Calculated properties

Formula  Space group  Theory  ħω_p (intraband, unscreened) [eV]  Smallest principal Drude plasma energy ħω_p [eV]  Lowest plasmon frequency [eV]  αs (opaque sample) [%]  Visible light transmission (VLT) through a 10 nm film [%]  Spectral width of the indefinite-permittivity range [eV]
DyIr2B2  Fddd  DFT-r2SCAN  4.26  3.56  17.53  52  38  0.00
Zr4GaC2As  P-6m2  DFT-r2SCAN  3.97  2.08  18.68  50  30  0.00
YTaIr2Al  I-4m2  DFT-r2SCAN  3.42  2.86  15.95  46  28  0.00
Ca2ZnSi3  Fmmm  DFT-r2SCAN  3.64  2.36  14.19  56  49  0.00